When an O atom (neighbours Ga at 1.77 Å (which has 4 O), Ga at 1.86 Å (4 O), In at 2.10 Å (5 O); 3.3 Å from the defect) at an O vacancy (charge +2; the missing O was bonded to 1 In and 2 Ga; nearest metals Ga at 2.1 Å, In at 2.2 Å, Ga at 2.4 Å, Zn at 3.0 Å and Ga at 3.0 Å) in amorphous InGaZnO4 (cooled at 270 K/ps) (1 eV broadening, energy scale calibrated to ZnO's measured peak) is calculated with LAK with a full core hole on r²SCAN geometries (remark: not checked against measurements; a learned potential made the glass; includes a lasting rearrangement of the glass), the O K-edge XAS peak cross-section (1st of 3 peaks) is 1.17 Mb, the peak absorption cross section at the oxygen K edge (2nd peak out of 3) is 0.85 Mb and the peak absorption cross section σ_peak at the oxygen K edge (3rd peak out of 3) is 0.37 Mb. We ran r²SCAN with half a core hole on an O atom (neighbours Ga at 1.86 Å (which has 4 O), Ga at 1.91 Å (4 O), Zn at 2.06 Å (4 O)) in amorphous In-Ga-Zn oxide (In:Ga:Zn = 1:1:4) (defect-free, quenched sample 3, 1 eV broadening, energy scale calibrated to ZnO's measured peak) (remark: not checked against measurements; a learned potential made the glass) and found that its O K-edge peak absorption cross section (single peak) is 1.66 Mb. We ran r²SCAN with half a core hole on an O atom (neighbours In at 2.15 Å (which has 3 O), In at 2.17 Å (5 O), In at 2.19 Å (5 O), In at 2.37 Å (6 O); 2.45 Å from the defect) at an O vacancy (charge 0; the missing O was bonded to 3 In; nearest metals In at 1.5 Å, In at 1.9 Å, In at 2.6 Å, In at 3.0 Å and In at 3.5 Å) in In-Ga-Zn oxide (amorphous, 10:1:1 metal atomic ratio) (1 eV line broadening, absolute energy scale set by the measured peak of ZnO) (remark: not checked against measurements; a learned potential made the glass) and found that its O K-edge XAS peak cross-section (1st of 4 peaks) is 1.16 Mb, its peak absorption cross section at the oxygen K edge (2nd peak out of 4) is 0.99 Mb, its peak absorption cross section σ_peak at the oxygen K edge (3rd peak out of 4) is 0.82 Mb and its σ_abs at the 4th of 4 O K-edge maxima is 0.43 Mb. When an O atom (neighbours Ga at 1.88 Å (which has 4 O), In at 2.22 Å (6 O), Zn at 2.28 Å (5 O), In at 2.35 Å (6 O)) in In-Ga-Zn oxide (amorphous, 4:1:1 metal atomic ratio) (pristine structure from quench run 3, 1 eV line broadening, absolute energy scale set by the measured peak of ZnO) is calculated with LAK with a full core hole on r²SCAN geometries (remark: not checked against measurements; a learned potential made the glass), the O K-edge XAS peak cross-section (1st of 3 peaks) is 1.20 Mb, the peak absorption cross section at the oxygen K edge (2nd peak out of 3) is 0.85 Mb and the peak absorption cross section σ_peak at the oxygen K edge (3rd peak out of 3) is 0.47 Mb. We ran LAK with a full core hole on r²SCAN geometries on an O atom (neighbours Ga at 1.85 Å (which has 5 O), Zn at 1.97 Å (4 O), Zn at 2.02 Å (4 O), In at 2.25 Å (4 O); 2.87 Å from the defect) at an O vacancy (charge 0; the missing O was bonded to 2 In and 1 Ga; nearest metals In at 1.5 Å, In at 1.6 Å, Ga at 2.9 Å, Ga at 3.1 Å and In at 3.4 Å) in In-Ga-Zn oxide (amorphous, 3:1:2 metal atomic ratio) (1 eV line broadening, absolute energy scale set by the measured peak of ZnO) (remark: not checked against measurements; a learned potential made the glass; it may ionize in a larger cell; includes a lasting rearrangement of the glass) and found that its O K-edge XAS peak cross-section (1st of 3 peaks) is 0.92 Mb, its peak absorption cross section at the oxygen K edge (2nd peak out of 3) is 0.60 Mb and its peak absorption cross section σ_peak at the oxygen K edge (3rd peak out of 3) is 0.60 Mb. We ran r²SCAN with half a core hole on an O atom (neighbours Zn at 1.97 Å (which has 4 O), Zn at 2.00 Å (4 O), Zn at 2.01 Å (4 O), Zn at 2.03 Å (4 O)) in In-Ga-Zn oxide (amorphous, 1:1:2 metal atomic ratio) (pristine structure from quench run 3, 1 eV line broadening, absolute energy scale set by the measured peak of ZnO) (remark: not checked against measurements; a learned potential made the glass) and found that its O K-edge XAS peak cross-section (1st of 2 peaks) is 1.56 Mb and its peak absorption cross section at the oxygen K edge (2nd peak out of 2) is 0.70 Mb. We ran r²SCAN with half a core hole on an O atom (neighbours In at 2.12 Å (which has 6 O), In at 2.13 Å (6 O), In at 2.15 Å (6 O), In at 2.57 Å (5 O)) in amorphous In-Zn oxide (In:Zn = 1:1) (defect-free, quenched sample 2, 1 eV broadening, energy scale calibrated to ZnO's measured peak) (remark: not checked against measurements; a learned potential made the glass) and found that its O K-edge XAS peak cross-section (1st of 2 peaks) is 0.97 Mb and its peak absorption cross section at the oxygen K edge (2nd peak out of 2) is 1.12 Mb. When an O atom (neighbours Ga at 1.76 Å (which has 4 O), Ga at 1.80 Å (4 O)) in amorphous form of Ga2O3 (pristine structure from quench run 3, 1 eV line broadening, absolute energy scale set by the measured peak of ZnO) is calculated with r²SCAN with a full core hole (remark: not checked against measurements; a learned potential made the glass), the O K-edge XAS peak cross-section (1st of 4 peaks) is 0.96 Mb, the peak absorption cross section at the oxygen K edge (2nd peak out of 4) is 0.81 Mb, the peak absorption cross section σ_peak at the oxygen K edge (3rd peak out of 4) is 0.42 Mb and the σ_abs at the 4th of 4 O K-edge maxima is 0.42 Mb. We ran LAK with a full core hole on r²SCAN geometries on an O atom (neighbours In at 2.04 Å (which has 4 O), In at 2.09 Å (5 O), In at 2.14 Å (4 O)) in amorphous form of In2O3 (pristine structure from quench run 3, 1 eV line broadening, absolute energy scale set by the measured peak of ZnO) (remark: not checked against measurements; a learned potential made the glass) and found that its O K-edge XAS peak cross-section (1st of 3 peaks) is 0.87 Mb, its peak absorption cross section at the oxygen K edge (2nd peak out of 3) is 0.87 Mb and its peak absorption cross section σ_peak at the oxygen K edge (3rd peak out of 3) is 0.32 Mb. When an O atom (neighbours Zn at 1.93 Å (which has 4 O), Zn at 1.95 Å (4 O), In at 2.14 Å (6 O), Ga at 2.16 Å (5 O); 3.12 Å from the defect) at an O vacancy (charge 0; the missing O was bonded to 1 Ga and 2 Zn; nearest metals Ga at 1.6 Å, Zn at 1.6 Å, Zn at 2.8 Å, Zn at 3.0 Å and Zn at 3.3 Å) in In-Ga-Zn oxide (amorphous, 2:1:1 metal atomic ratio) (1 eV line broadening, absolute energy scale set by the measured peak of ZnO) is calculated with LAK with a full core hole on r²SCAN geometries (remark: not checked against measurements; a learned potential made the glass), the O K-edge XAS peak cross-section (1st of 5 peaks) is 0.77 Mb, the peak absorption cross section at the oxygen K edge (2nd peak out of 5) is 0.91 Mb, the peak absorption cross section σ_peak at the oxygen K edge (3rd peak out of 5) is 0.78 Mb, the σ_abs at the 4th of 5 O K-edge maxima is 0.75 Mb and the σ_abs at the 5th of 5 O K-edge maxima is 0.30 Mb. We ran r²SCAN with a full core hole on an O atom (neighbours Ga at 1.88 Å (which has 4 O), Zn at 2.00 Å (4 O), Zn at 2.01 Å (4 O), Zn at 2.18 Å (4 O)) in In-Ga-Zn oxide (amorphous, 5:1:6 metal atomic ratio) (pristine structure from quench run 1, 1 eV line broadening, absolute energy scale set by the measured peak of ZnO) (remark: not checked against measurements; a learned potential made the glass) and found that its O K-edge XAS peak cross-section (1st of 3 peaks) is 1.16 Mb, its peak absorption cross section at the oxygen K edge (2nd peak out of 3) is 1.12 Mb and its peak absorption cross section σ_peak at the oxygen K edge (3rd peak out of 3) is 0.49 Mb. When an O atom (of a hydroxyl; neighbours Ga at 1.92 Å (which has 4 O), Zn at 2.04 Å (4 O), In at 2.47 Å (6 O); H at 1.002 Å; 1.0 Å from the defect) at interstitial H (charge +1; as a hydroxyl; nearest metals Zn at 2.2 Å, Ga at 2.4 Å, In at 2.5 Å, In at 2.8 Å and In at 2.9 Å) in In-Ga-Zn oxide (amorphous, 5:1:3 metal atomic ratio) (1 eV line broadening, absolute energy scale set by the measured peak of ZnO) is calculated with LAK with a full core hole on r²SCAN geometries (remark: not checked against measurements; a learned potential made the glass), the O K-edge peak absorption cross section (single peak) is 1.67 Mb. When an O atom (neighbours Ga at 1.88 Å (which has 5 O), In at 2.10 Å (5 O), In at 2.18 Å (6 O)) in amorphous In-Ga-Zn oxide (In:Ga:Zn = 1:3:2) (defect-free, quenched sample 3, 1 eV broadening, energy scale calibrated to ZnO's measured peak) is calculated with r²SCAN with a full core hole (remark: not checked against measurements; a learned potential made the glass), the O K-edge XAS peak cross-section (1st of 3 peaks) is 0.94 Mb, the peak absorption cross section at the oxygen K edge (2nd peak out of 3) is 0.75 Mb and the peak absorption cross section σ_peak at the oxygen K edge (3rd peak out of 3) is 0.81 Mb. When an O atom (of a hydroxyl; neighbours Zn at 1.99 Å (which has 4 O), In at 2.16 Å (6 O), In at 2.51 Å (6 O); H at 0.971 Å; 0.97 Å from the defect) at interstitial H (charge +1; as a hydroxyl; nearest metals Zn at 2.3 Å, In at 2.5 Å, Zn at 2.6 Å, In at 2.6 Å and In at 2.8 Å) in In-Ga-Zn oxide (amorphous, 2:2:1 metal atomic ratio) (1 eV line broadening, absolute energy scale set by the measured peak of ZnO) is calculated with r²SCAN with half a core hole (remark: not checked against measurements; a learned potential made the glass), the O K-edge XAS peak cross-section (1st of 2 peaks) is 1.23 Mb and the peak absorption cross section at the oxygen K edge (2nd peak out of 2) is 1.08 Mb. We ran LAK with a full core hole on r²SCAN geometries on an O atom (neighbours In at 2.05 Å (which has 5 O), In at 2.25 Å (5 O), In at 2.27 Å (5 O), In at 2.32 Å (6 O)) in In-Ga-Zn oxide (amorphous, 3:1:1 metal atomic ratio) (pristine structure from quench run 1, 1 eV line broadening, absolute energy scale set by the measured peak of ZnO) (remark: not checked against measurements; a learned potential made the glass) and found that its O K-edge XAS peak cross-section (1st of 3 peaks) is 1.12 Mb, its peak absorption cross section at the oxygen K edge (2nd peak out of 3) is 0.82 Mb and its peak absorption cross section σ_peak at the oxygen K edge (3rd peak out of 3) is 0.41 Mb. We ran LAK with a full core hole on r²SCAN geometries on an O atom (neighbours Ga at 1.83 Å (which has 4 O), Zn at 1.99 Å (4 O), In at 2.13 Å (5 O)) in amorphous In-Ga-Zn oxide (In:Ga:Zn = 1:2:1) (defect-free, quenched sample 2, rearranged to a lower form, 1 eV broadening, energy scale calibrated to ZnO's measured peak) (remark: not checked against measurements; a learned potential made the glass) and found that its O K-edge XAS peak cross-section (1st of 2 peaks) is 0.75 Mb and its peak absorption cross section at the oxygen K edge (2nd peak out of 2) is 1.18 Mb.